{"formula": "hydroxylated (-111) surface of monoclinic ZrO2 with 4.5 bridging OH groups per nm²", "case": "surface O atom (bonded to 2 Zr, and to Zr of the adsorbate; 0.3 Å below the adsorbate-free surface's top heavy atom) beside the adsorbed product of the step O-H* + O-Zr(C5H5)(NMe2)2* → (O)2Zr(C5H5)(NMe2)* + HNMe2 (earlier: ZrCp(NMe2)3 binds at O-H and loses NMe2 as HNMe2), coverage = 0.75/nm2", "xc": "PBEsol ΔSCF on r²SCAN+rVV10 geometries", "remark": "its lab check passed, but had no case like this; the product may have lower forms", "O 1s binding energy (referenced to the vacuum level of the adsorbate-free surface, calibrated to one measured line) [eV]": 534.69, "O 1s relative binding energy (substrate line set to zero) [eV]": -0.14}
{"formula": "(2×1) Ge(100) with one hydrogen atom chemisorbed on each atom of the surface dimers", "case": "etch step (*Ge)GeH3 + *Ge-H → *Ge + *Ge + GeH4(g) (GeH4 leaving, with a neighbour's H; once the site has reacted with 2 H2), 1.28 nm² surface cell", "xc": "r²SCAN+rVV10", "remark": "its k-points omit Γ, so the gap may be too wide; may include the relief of strain in an etched pit", "highest occupied eigenvalue of the reacted slab, referenced to the vacuum level, with no gas-phase products present [eV]": -5.07, "lowest unoccupied eigenvalue of the reacted slab, referenced to the vacuum level, with no gas-phase products present [eV]": -4.61}
{"formula": "amorphous Ga-Zn oxide (Ga:Zn = 5:1)", "case": "Ga atom (bonded to 5 O at 1.87 to 2.07 Å), defect-free, quenched sample 5", "xc": "HSE06 on r²SCAN geometries", "remark": "such values missed their lab check; a learned potential made the glass", "C_Q (e²qQ/h) of ⁷¹Ga [MHz]": -11.9}
{"formula": "AlClI2 adsorbed on the Al-terminated NiAl(100) surface", "xc": "detailed balance with unit sticking on r²SCAN+rVV10//rev-vdW-DF2", "remark": "the same calculation in rev-vdW-DF2 missed its lab check on binding energies; some starts fell apart, so it may be short-lived", "lg(k_des/s⁻¹) at T = 200 °C": -16.1, "lg(k_des/s⁻¹) at T = 300 °C": -10.4, "lg(k_des/s⁻¹) at T = 400 °C": -6.4}
{"formula": "bare Mo(110)", "case": "reacted SiI4 (split into Si (on Mo) and 4 × I (on Mo)), coverage 0.89 per nm²", "xc": "r²SCAN on r²SCAN+rVV10 geometries", "remark": "other products may be lower", "work function of the adsorbate-covered surface [eV]": 4.12}
{"formula": "Ta(NMe2)5 adsorbed on Si(111), with one Cl on each top Si atom", "case": "molecularly adsorbed at 0.87 per nm²", "xc": "RPBE-D3//r²SCAN+rVV10", "remark": "not checked against measurements; the gap nearly closes, so it's sensitive to the cell and method", "adsorption energy E_ads (negative = exothermic) [eV]": -0.59}
{"formula": "initially clean monoclinic WO3(001) with 1.8 O atoms per nm² replaced by S", "case": "1.08 nm² surface cell", "xc": "r²SCAN+rVV10", "surface-modification-induced change in vacuum level relative to the electrostatic potential at the slab center [eV]": -0.43}
{"formula": "h-BN", "sg": "P63/mmc, No. 194", "case": "C incorporated on the N sublattice paired with C incorporated on the N sublattice, at the measured lattice, charge -1, spin 1/2, about C2v symmetry, nucleus: N with 3 B at 1.43 to 1.46 Å, 2.53 Å from the atom with the most spin, mean of 2 alike", "xc": "DD-PBE0 on HSE06 geometries", "isotropic hyperfine parameter A_iso of ¹⁴N [MHz]": 0.73, "¹⁴N anisotropic hyperfine constant b (A∥ = a + 2b) [MHz]": 1.12, "C_Q(¹⁴N) [MHz]": -0.42, "atomic spin population (Voronoi partitioning) [electrons]": 0.021}
{"formula": "NbN", "sg": "P-6m2, No. 187", "case": "Ge_i migration", "xc": "DFT-r2SCAN", "net atomic charge of Ge from Bader analysis, lowest-energy state [e]": -0.38, "μ(Ge) in the lowest-energy state [Bohr magnetons]": 0, "ground-state relaxation volume [Å^3]": 23.0, "shortest Ge–N interatomic distance in the most stable configuration [Å]": 1.87, "shortest Ge–Nb interatomic distance in the most stable configuration [Å]": 2.40}
{"formula": "low-density amorphous structure of InGaZnO4 at 5.53 grams per cubic centimetre", "case": "nearest metal to an H on metal at an O vacancy holding one H (charge -1; with two electrons trapped on metals)", "xc": "LAK ΔSCF on r²SCAN geometries", "remark": "not checked against measurements; a learned potential made the glass; some sites may ionize in a larger cell; some sites aren't minima in HSE06; most sites are probably less stable than at charge +1", "1-standard-deviation spread of the In 3d XPS chemical shift over the 4 sites at which that atom is indium [eV]": 0.15}
{"formula": "interstitial Co atom in a-SiOₓ (x = 1.75)", "case": "defect charge -1, E_F at mid-gap, mean over cells (lowest-energy site in each)", "xc": "PBEsol on r²SCAN geometries", "remark": "not checked against measurements; the glass is a bond-switching model; this method may prefer other sites", "E_sol vs. bulk Co [eV]": 4.00, "solution energy relative to a free Co atom [eV]": -1.82}
{"formula": "Si-B bond breaking in the B-doped Si model anion SiF3-BH3⁻ by OH⁻ in aqueous solution", "case": "3 additional explicit H₂O, etchant at 1 mol L⁻¹, associative reaction path", "xc": "PBE0-D3(BJ)/SMD//B3LYP-D4", "remark": "this method missed its lab check; the change with temperature is unreliable; continuum solvation is poor at so high a charge", "common logarithm of the transition-state theory (TST) rate per bond per second in 1 molar etchant at 80 °C": -5.6}
{"formula": "lateral B diffusion within the coincidence-lattice interface of Rh(111) on Ti-terminated TiN(111)", "case": "16:13 coincidence cell, rotation angle 13.9°, TiN strained by -0.4% and -0.4%", "xc": "RPBE", "remark": "the same calculation in r2SCAN missed its lab check; an idealized interface", "E_segr vs the solute in its ground-state site in bulk Rh (<0 = bound) [eV]": -0.29}
{"formula": "orthorhombic (oIII, Pca2_1) HfO2 with 3.12% of its oxygen sites left vacant without charge compensation", "case": "biaxially strained (0%) (111) film, Hf32O62 cell, single-domain reversal with the polar and non-polar spacer layers swapping roles", "xc": "HSE06 on r²SCAN+rVV10 geometries", "remark": "another path to the same state is lower", "theoretical electronic band gap (at the transition state) [eV]": 2.36}
{"formula": "Cl solute at the (10-13)[1-210] STGB in hcp Ru", "case": "with 1.5 solute atoms per square nanometre", "xc": "RPBE", "remark": "the same calculation in r2SCAN missed its lab check", "minimum segregation energy over all sites, relative to the most stable bulk Ru site (negative if bound) [eV]": -1.25}
{"formula": "regular Hf-O bond near the interface of an amorphous HfO2 film on monolayer MoS2", "case": "2.1 Å into the amorphous HfO2 from interface 1, total charge 0, reaction: Hf-O + HF → Hf-F + H-O", "xc": "HISS", "remark": "one path at one site in one model; a doubtful saddle; no saddle lies above both ends; not checked against measurements", "barrier height for the reverse reaction [eV]": 1.41}
{"formula": "the second intermediate in the aqueous cleavage of the Si-Si bond of Si(OH)-Si at a corner of a ten-atom cage cut from silicon and capped with H, as on a (111) face (a cluster model of silicon) by water (helped by H3PO4)", "case": "3 further explicit waters, etchant at 1 mol/L, associative path; at this point: with the bond broken and a new group on the center", "xc": "ωB97M-V/SMD//B3LYP-D4", "IAO atomic charge at the Si centre [e]": 1.11, "IAO partial charge of the leaving silicon atom [e]": -0.28}
{"formula": "fluorinated α-Al2O3(1-102), with 8.2 terminal F and 8.2 bridging F per nm²", "case": "Cl atom (in Cl3Hf; bonded to Hf; one of 3 alike) of reacted HfCl4 (split into Cl3Hf (on F) and Cl (on Al)), coverage 0.82 per nm²", "xc": "r²SCAN ΔSCF on r²SCAN+rVV10 geometries", "remark": "its lab check passed, but had no case like this; the surface is metastable, as it has a lower form; other products may be lower", "Cl 2p3/2 binding energy (referenced to the vacuum level of the adsorbate-free surface, calibrated to one measured line) [eV]": 207.48}
{"formula": "TiF3* dissociation to TiF2* + F* on the Ti5Si3(0001) surface exposing both Si and Ti", "xc": "rev-vdW-DF2", "remark": "the program warned about an electronic state", "Ti–F distance in the transition state, breaking bond [Å]": 3.72, "TS imaginary mode frequency with a frozen slab (absolute value) [cm⁻¹]": 83, "net adsorbate charge at the transition state from Bader analysis [e]": -0.85, "change in forward activation energy on including zero-point energy [eV]": -0.01}
{"formula": "amorphous oxide of Ga and Zn in the atomic ratio 1:1", "case": "O atom (neighbours Ga at 1.91 Å (which has 5 O), Zn at 2.01 Å (5 O), Zn at 2.06 Å (4 O), Zn at 2.07 Å (4 O); 2.72 Å from the defect) at an O vacancy (charge 0; the missing O was bonded to 2 Ga and 1 Zn; nearest metals Ga at 1.5 Å, Ga at 1.6 Å, Zn at 2.3 Å, Zn at 3.3 Å and Ga at 3.6 Å), broadening width 1 eV, energies corrected to reproduce the experimental peak in ZnO", "xc": "r²SCAN with a full core hole", "remark": "not checked against measurements; a learned potential made the glass", "oxygen K-edge photoabsorption cross section at peak 1 of 2 [Mb]": 1.30, "O K-edge absorption cross section at the 2nd of 2 peaks [Mb]": 0.77}
{"formula": "the reaction SiH3Cl* → SiH2Cl* + H* on Si-terminated Mo3Si(110) precovered with 5.9 I per nm²", "case": "1.35 nm² cell", "xc": "rev-vdW-DF2", "remark": "the layer rearranges into a higher form than its reference, and a lower one may exist; getting through the layer probably has a higher barrier", "Si–H distance in the transition state, breaking bond [Å]": 2.21, "TS imaginary mode frequency with a frozen slab (absolute value) [cm⁻¹]": 406, "net adsorbate charge at the transition state from Bader analysis [e]": -0.50, "change in forward activation energy on including zero-point energy [eV]": -0.09}
{"formula": "TaN", "sg": "P-62m, No. 189", "case": "Al incorporated on the Ta sublattice, most favorable crystallographically distinct site", "xc": "DFT-r2SCAN", "remark": "not checked against measurements; may not be converged with the cell's size", "solution energy of Al relative to bulk Al and bulk Ta [eV]": 1.43}
{"formula": "amorphous-phase Sc2O3", "case": "one Ne atom", "xc": "r²SCAN on r²SCAN+rVV10 geometries", "remark": "not checked against measurements; a learned potential made the glass", "insertion energy at the most favorable site (from the gas phase, negative when bound, median across 5 cells) [eV]": 0.91}
{"formula": "amorphous HfO2 on amorphous Al2O3", "case": "O atom (bonded to 4 Hf at 2.02 to 2.80 Å; 6.0 Å from the defect's centre; 5.5 Å into the amorphous HfO2 from the interface) at an O vacancy (charge -2; 0.5 Å into the amorphous HfO2 from the interface) in a stack", "xc": "PBEsol ΔSCF on HSE06 geometries", "remark": "atoms' shifts narrowly missed their lab check; one small model of the interface; includes a wider rearrangement of the stack", "O 1s chemical shift from the average binding energy in the bulk-like region of the amorphous HfO2 in the absence of the defect [eV]": -0.93, "initial-state term of the O 1s XPS chemical shift, measured from the mean peak position within the amorphous HfO2 layer of the model without the defect [eV]": -0.77, "total minus initial-state O 1s BE shift, both measured from the mean line inside the amorphous HfO2 with the defect absent [eV]": -0.16}